First-principles data

According to ωB97M-V//ωB97X-D3(BJ), the gas-phase dissociative electron attachment e⁻ + CrO2(NEtMe)2 → CrO(NEtMe)2 + O⁻ (remark: not checked against measurements; the double hybrid and the other functionals disagree) has a thermochemical threshold at 0 K of 3.07 eV.
At the B2GP-PLYP-D3(BJ)//ωB97X-D3(BJ) level, the gas-phase dissociative ionization e⁻ + MgCp(tBu) → MgCp + tBu⁺ + 2 e⁻ (remark: not checked against measurements) shows a thermochemical threshold at 0 K of 8.79 eV.
At the CCSD(T)//ωB97X-D3(BJ) level, the gas-phase dissociative ionization e⁻ + ZnEt(NMe2) → ZnEt + NMe2⁺ (rearranged) + 2 e⁻ (remark: not checked against measurements) shows a thermochemical threshold at 0 K of 8.86 eV.
At the B2GP-PLYP-D3(BJ)//ωB97X-D3(BJ) level, the gas-phase ion-pair formation e⁻ + MnCp(CO)(N2) → Mn(CO)(N2)⁺ + Cp⁻ + e⁻ (remark: not checked against measurements; a ground state's spin is unsure; spin-contaminated) shows a thermochemical threshold at 0 K of 7.73 eV.
According to CCSD(T)//ωB97X-D3(BJ), the gas-phase dissociative ionization e⁻ + CrOF4 → CrOF3 + F⁺ + 2 e⁻ (remark: not checked against measurements; some of this molecule's thresholds have a large triples correction) has a thermochemical threshold at 0 K of 19.18 eV.
According to CCSD(T)//ωB97X-D3(BJ), the gas-phase ion-pair formation e⁻ + AlMe2(dmp) → AlMe(dmp)⁺ + CH3⁻ + e⁻ (dmp: 3-dimethylaminopropyl) (remark: not checked against measurements) has a thermochemical threshold at 0 K of 8.31 eV.
At the ωB97M-V//ωB97X-D3(BJ) level, the dissociative attachment of a free electron to LaCl2(NiPr2) (gas phase, products LaCl(NiPr2)⁻ and Cl) (remark: not checked against measurements) shows a thermochemical threshold at 0 K of 4.68 eV.
At the r2SCAN-D4//ωB97X-D3(BJ) level, the gas-phase dissociative electron attachment e⁻ + MnEt(CO)5 → Mn(CO)5 + C2H5⁻ (remark: not checked against measurements) shows a thermochemical threshold at 0 K of 2.01 eV.
At the r2SCAN-D4//ωB97X-D3(BJ) level, the gas-phase DEA channel Sb(NCO)3 + e⁻ → Sb(NCO)2 + NCO⁻ (remark: not checked against measurements) shows a thermochemical threshold at 0 K of -0.07 eV.
According to B2GP-PLYP-D3(BJ)//ωB97X-D3(BJ), the gas-phase dissociative ionization e⁻ + MoO2Cl2(thf) → MoOCl2(thf)⁺ + O + 2 e⁻ (thf: tetrahydrofuran) (remark: not checked against measurements) has a thermochemical threshold at 0 K of 12.95 eV.
At the PBE0-D3(BJ)//ωB97X-D3(BJ) level, the gas-phase ion-pair formation e⁻ + Pd(OH)(dmap) → Pd(dmap)⁺ + OH⁻ + e⁻ (dmap: 1-dimethylamino-2-propoxo) (remark: not checked against measurements) shows a thermochemical threshold at 0 K of 7.97 eV.
According to r2SCAN-D4//ωB97X-D3(BJ), the gas-phase dissociative electron attachment e⁻ + YEt2(OH) → YEt(OH) + C2H5⁻ (remark: not checked against measurements) has a thermochemical threshold at 0 K of 2.93 eV.
At the r2SCAN-D4//ωB97X-D3(BJ) level, the C2H4⁺ + NbCl5 + 2e⁻ fragmentation channel of gas-phase NbCl5(C2H4) under electron impact (remark: not checked against measurements) shows a thermochemical threshold at 0 K of 10.39 eV.
At the PBE0-D3(BJ)//ωB97X-D3(BJ) level, the gas-phase dissociative ionization e⁻ + SiH(NMe2) → SiH + NMe2⁺ (rearranged) + 2 e⁻ (remark: not checked against measurements) shows a thermochemical threshold at 0 K of 9.82 eV.
At the B2GP-PLYP-D3(BJ)//ωB97X-D3(BJ) level, the gas-phase ion-pair formation e⁻ + Pt(OH)(acac) → Pt(OH)⁺ + acac⁻ + e⁻ (acac: acetylacetonato) (remark: not checked against measurements) shows a thermochemical threshold at 0 K of 10.04 eV.
At the ωB97M-V//ωB97X-D3(BJ) level, the gas-phase dissociative ionization e⁻ + SiCl3(hfac) → SiCl2(hfac) + Cl⁺ + 2 e⁻ (hfac: hexafluoroacetylacetonato) (remark: not checked against measurements) shows a thermochemical threshold at 0 K of 15.46 eV.
At the B2GP-PLYP-D3(BJ)//ωB97X-D3(BJ) level, the gas-phase dissociative ionization e⁻ + VCl3(OSiMe3) → VCl3 + OSiMe3⁺ (rearranged) + 2 e⁻ (remark: not checked against measurements) shows a thermochemical threshold at 0 K of 10.32 eV.
According to CCSD(T)//ωB97X-D3(BJ), the gas-phase dissociative ionization e⁻ + MoCpBr2 → MoCpBr + Br⁺ + 2 e⁻ (remark: not checked against measurements) has a thermochemical threshold at 0 K of 14.99 eV.
According to CCSD(T)//ωB97X-D3(BJ), the gas-phase dissociative ionization e⁻ + SiCl2(OSiMe3) → SiCl(OSiMe3)⁺ + Cl + 2 e⁻ (remark: not checked against measurements) has a thermochemical threshold at 0 K of 11.50 eV.
According to ωB97M-V//ωB97X-D3(BJ), the gas-phase ion-pair formation e⁻ + SeMe(NiPr2) → Se(NiPr2)⁺ + CH3⁻ + e⁻ (remark: not checked against measurements) has a thermochemical threshold at 0 K of 9.43 eV.
According to CCSD(T)//ωB97X-D3(BJ), the gas-phase dissociative electron attachment e⁻ + Rh(NMe2)2 → Rh(NMe2)⁻ + NMe2 (remark: not checked against measurements) has a thermochemical threshold at 0 K of 2.16 eV.
According to CCSD(T)//ωB97X-D3(BJ), the gas-phase dissociative electron attachment e⁻ + InCl(NEt2) → InCl + NEt2⁻ (remark: not checked against measurements) has a thermochemical threshold at 0 K of -0.20 eV.
According to r2SCAN-D4//ωB97X-D3(BJ), the gas-phase ion-pair formation e⁻ + SnCl2(NMe2)2 → SnCl2(NMe2)⁻ + NMe2⁺ (rearranged) + e⁻ (remark: not checked against measurements) has a thermochemical threshold at 0 K of 4.82 eV.
According to ωB97M-V//ωB97X-D3(BJ), the gas-phase dissociative electron attachment e⁻ + LaEt3 → LaEt2⁻ (rearranged) + C2H5 (remark: not checked against measurements) has a thermochemical threshold at 0 K of 2.20 eV.
At the CCSD(T)//ωB97X-D3(BJ) level, the gas-phase dissociative electron attachment e⁻ + Nb(vinyl)F4 → Nb(vinyl)F3⁻ + F (remark: not checked against measurements; a ground state's spin is unsure) shows a thermochemical threshold at 0 K of 4.18 eV.
According to r2SCAN-D4//ωB97X-D3(BJ), the gas-phase dissociative ionization e⁻ + CoH(iPr-amd) → CoH + iPr-amd⁺ (rearranged) + 2 e⁻ (iPr-amd: N,N'-diisopropylacetamidinato) (remark: not checked against measurements) has a thermochemical threshold at 0 K of 9.15 eV.
According to B2GP-PLYP-D3(BJ)//ωB97X-D3(BJ), the gas-phase dissociative ionization e⁻ + Mo(vtms)(CO)5 → Mo(CO)5 + SiMe3(vinyl)⁺ + 2 e⁻ (vtms: vinyltrimethylsilane) (remark: not checked against measurements) has a thermochemical threshold at 0 K of 10.54 eV.
According to B2GP-PLYP-D3(BJ)//ωB97X-D3(BJ), the gas-phase ion-pair formation e⁻ + ScH(tBu)2 → Sc(tBu)2⁺ (rearranged) + H⁻ + e⁻ (remark: not checked against measurements) has a thermochemical threshold at 0 K of 7.49 eV.
At the ωB97M-V//ωB97X-D3(BJ) level, the gas-phase ion-pair formation e⁻ + PdCpH → PdCp⁺ + H⁻ + e⁻ (remark: not checked against measurements) shows a thermochemical threshold at 0 K of 8.55 eV.
According to CCSD(T)//ωB97X-D3(BJ), the gas-phase dissociative ionization e⁻ + AsCl2(NEt2) → AsCl(NEt2)⁺ + Cl + 2 e⁻ (remark: not checked against measurements) has a thermochemical threshold at 0 K of 9.86 eV.
At the r2SCAN-D4//ωB97X-D3(BJ) level, the gas-phase dissociative ionization e⁻ + AlCl2(hmds) → AlCl(hmds)⁺ (rearranged) + Cl + 2 e⁻ (hmds: bis(trimethylsilyl)amido) (remark: not checked against measurements) shows a thermochemical threshold at 0 K of 11.01 eV.
At the r2SCAN-D4//ωB97X-D3(BJ) level, the gas-phase ion-pair formation e⁻ + FeCpMe(CO)2 → FeCp(CO)2⁺ + CH3⁻ + e⁻ (remark: not checked against measurements) shows a thermochemical threshold at 0 K of 9.28 eV.